{"formula": "amorphous In₂O₃ (a-In₂O₃)", "case": "In atom (bonded to 5 O; 3.84 Å from the defect) at interstitial H (charge -1; as H on metal; nearest metals In at 1.7 Å, In at 2.2 Å, In at 2.6 Å, In at 2.8 Å and In at 2.9 Å)", "xc": "r2SCAN meta-GGA", "remark": "not checked against measurements; a learned potential made the glass; usually not the lowest form at this charge; without the cell's charged background, about 0.2 eV higher per unit of positive charge; with the core hole its sign may differ", "initial-state In 1s binding-energy shift (relative to its element's mean in the defect-free film) [eV]": -0.07, "initial-state In 1s binding-energy shift (relative to the same atom without the defect) [eV]": -0.31}
{"formula": "a-In–Ga–Zn–O with cation ratio In:Ga:Zn = 2:1:2", "case": "In atom (bonded to 6 O; to 5 O without the defect; 3.02 Å from the defect) at interstitial H (charge +1; as a hydroxyl; nearest metals In at 2.6 Å, Zn at 2.7 Å, In at 2.7 Å, Ga at 2.7 Å and In at 3.0 Å)", "xc": "r2SCAN meta-GGA", "remark": "not checked against measurements; a learned potential made the glass; without the cell's charged background, about 0.2 eV higher per unit of positive charge; with the core hole its sign may differ", "initial-state In 1s binding-energy shift (relative to its element's mean in the defect-free film) [eV]": 0.07, "initial-state In 1s binding-energy shift (relative to the same atom without the defect) [eV]": -0.04}